Computed values

Task: estimate the DFT-HSE06 result for BCuSSe [Cc].
Answer: calculated band gap 2.4 eV

Task: estimate the AM05 result for Sc4RuCo intermetallic [I422].
Answer: calculated band gap 0.0 eV

Task: estimate the mBJ result for Al2AsP [Pmn21] (-1.2% uniaxial strain parallel to [010]).
Answer: calculated band gap 2.3 eV

Q: What does DFT-HSE06 give for Cd2S3SeSn2 [I4/mmm]?
A: The calculated band gap is 0.0 eV.